Calculated properties

With optB86b-vdW, we obtain for ZnSc4P4S [R3m] an orientationally averaged effective hole mass (harmonic average) of 2.450 m_0.
Calculations on Ti3Cu2NiGaAl2 [Amm2] with DFT (PBEsol) yield a θD from elastic constants of 468.2 K.
Calculations on Pd3NaAg2O6 [P2/m] with SevenNet-0 (machine-learned potential) yield a VRH shear modulus G of 20.34 GPa, an E_Hill of 56.79 GPa, a ν (Hill average) of 0.396, an aggregate compressional wave velocity VP of 4.293 km/s, a speed of sound (shear waves, polycrystal) of 1.779 km/s and a θD from elastic constants of 248.1 K.
With DFT (PBEsol), we obtain for Ta3CrMo2 [P4/mmm] an enthalpy of formation of -0.12 eV/atom.